Compound & Space group & System & Functional & Result \\
\hline
Ta$_{2}$C (ditantalum carbide) & Pbcn & - & DFT (r2SCAN) & optical dielectric constant (real part, 633 nm) 4.3; ε″(633 nm) 20 \\
Hf$_{2}$I$_{3}$Br$_{3}$ & P-62m & - & r2SCAN+rVV10 & average net Bader charge per Hf atom 1.76 e; average net Bader charge per I atom -0.53 e; average net Bader charge per Br atom -0.65 e \\
Ca$_{7}$ZrN$_{6}$ (calcium zirconium nitride) & Ibam & - & r2SCAN shifted to the HSE06 gap & computed offset of the absorption onset above the band gap 0.45 eV; direct absorption onset at α = 10 μm⁻¹ 3.31 eV; direct absorption coefficient at 589 nm 0.00 per μm; photovoltaic efficiency limit of a 0.5 μm film from direct optical transitions 10.1 % \\
Y-Ga-Al compound Y$_{5}$GaAl$_{4}$ & P4/mmm & - & DFT (r2SCAN) & density of states at the Fermi level 0.34 per eV per atom \\
Pb4SnF10 & R-3m & - & r2SCAN shifted to the HSE06 gap+SOC & zero-frequency electronic refractive index 1.85; ε$_{∞}$ 3.44; real refractive index (589 nm) 1.90; zero-frequency electronic birefringence Δn(0) 0.001; birefringence Δn at 589 nm 0.001; Abbe number V$_{d}$ 27 \\
MgZr$_{3}$N (magnesium zirconium nitride) & Cmcm & - & DFT (r2SCAN) & absorptive part of the interband relative permittivity at 0.5 eV 40; absorptive part of the interband relative permittivity at 0.75 eV 30; absorptive part of the interband relative permittivity at 1 eV 26; absorptive part of the interband relative permittivity at 1.25 eV 25; absorptive part of the interband relative permittivity at 1.5 eV 26; absorptive part of the interband relative permittivity at 2 eV 21 \\
TlMnPaO6 & P312 & - & r2SCAN shifted to the HSE06 gap & zero-frequency electronic refractive index 2.38; ε$_{∞}$ 5.64; real refractive index (589 nm) 2.50; zero-frequency electronic birefringence Δn(0) 0.040; birefringence Δn at 589 nm 0.040; Abbe number V$_{d}$ 15 \\
Zr3Cu2Zn & Fd-3m & - & DFT (r2SCAN) & shear modulus 38.6 GPa; modulus of elasticity 104 GPa; Poisson's ratio ν 0.35; mass density 7.43 g/cm^3; bulk modulus (K) 118 GPa; universal elastic anisotropy index 0.31 \\
Y2Co2SnSiC & Cm & - & hybrid DFT (HSE06) & magnitude of the largest Co magnetic moment within atomic spheres 1.41 μ_B \\
LaPtSb & P63/mmc & - & r2SCAN+rVV10 & first-neighbor distance r(Pt–Sb) 2.64 Å; first-neighbor distance r(La–Pt) 3.36 Å \\
Cs3Ce2AcS6 & C2/m & - & r2SCAN+rVV10 & m$_{e}$* 0.67 mₑ \\
EuGd$_{2}$O$_{4}$ (europium gadolinium oxide) & Fd-3m & Mössbauer hyperfine parameters of 151Eu & DFT (r2SCAN) & isomer shift (IS) at the Eu site relative to EuF$_{3}$ -9.8 mm/s; Eu Mössbauer quadrupole coupling constant e²qQ 0.04 mm/s; main component V$_{zz}$ of the EFG tensor at Eu 0.036 ×10²¹ V/m²; EFG asymmetry (Eu) 0.61 \\